Q: What does ωB97X-D3(BJ) give for the activated complex of the gas-phase reaction in which Si₂Cl₆ silylates ScCl₃ to yield Sc(SiCl₃)Cl₂ and SiCl₄ (via the spin-singlet route)?
A: The Sc-Si Mayer bond order (additional bond between the two reactants) is 0.13 and the total Hirshfeld charge on the first reactant's atoms is -0.18 e.